DFT results

Q: What does PBEsol give for the (001) face of Hf3TiIn [Cmcm] (8.7 Å thick film)?
A: The D(E) averaged from about 0.2 eV below to about 0.2 eV above EF is 1.147 states/eV per atom.

Q: What does MACE-MPA-0 (machine-learned potential) give for substitutional indium on the aluminum site (In_Al) in Ba2Pd6AlAs [R-3m] (1 of 4 replaced)?
A: The substitution energy E_sub is 0.73 eV.